Computed values

LuAgMgTe3 in R3m by HSE -> calculated direct band gap 2.35 eV